DFT results

According to DFT (r2SCAN), wz-AlN:Zn,Ti with 16.7% Zn and 16.7% Ti as percentages of all cation sites ((0001) growth plane, 0% biaxial strain, one quasi-random Al₃₂Zn₈Ti₈N₄₈ simulation cell, free of domain walls) (remark: the same calculation in r2SCAN+rVV10 missed its lab check) has an out-of-plane d33,f of a substrate-clamped film of 5.14 pm/V. According to r2SCAN+rVV10, 1,3-dimethylimidazol-2-ylidene adsorbed on bare Mo(110) (associative (non-dissociative) adsorption at 0.89 nm⁻²) has an energy cost of deforming the surface to its adsorbed geometry of 0.28 eV, an adsorbate contribution to the deformation energy of 3.53 eV, an interaction energy between the distorted adsorbate and distorted surface of -7.51 eV and a dispersion component of the adsorption energy from the nonlocal correlation functional of -0.73 eV. According to optB88-vdW//rev-vdW-DF2, the reaction N2H4* → 2 NH2* on N/Ti-terminated TiN(100) (remark: not checked against measurements) has a reaction energy E_rxn, non-interacting separate adsorbates of -1.63 eV. At the r2SCAN with a full core hole level, a random O atom in amorphous multicomponent oxide with In, Ga and Zn cations in a mole ratio of 1:2:1 (without defects) (remark: such values missed their lab check; a learned potential made the glass) shows a site-averaged O K-edge XANES onset energy (32 sites, 0.25 Mb cross-section criterion, 1 eV broadening, energy scale aligned with the measured ZnO peak) of 532.28 eV, a photon energy at which the O K-edge absorption cross-section rises to 0.25 Mb (lowest of 32 sites, 1 eV broadening, calibrated on the experimental ZnO peak) of 531.06 eV, a highest O K-edge XAS onset energy among 32 sites (at a cross section of 0.25 Mb, broadened by 1 eV, aligned to the experimental ZnO peak) of 533.23 eV, a spread (1 s.d.) of the X-ray absorption onset at the oxygen K edge among 32 sites of 0.53 eV, a photon energy at which the O K-edge cross-section first reaches 0.25 Mb, averaged over the 3 sites bonded to 2 Ga and 1 Zn (1 eV broadening, calibrated to the measured ZnO peak) of 532.61 eV and a photon energy at which the O K-edge cross-section first reaches 0.25 Mb, averaged over the 4 sites bonded to 2 In and 1 Ga (1 eV broadening, calibrated to the measured ZnO peak) of 531.70 eV.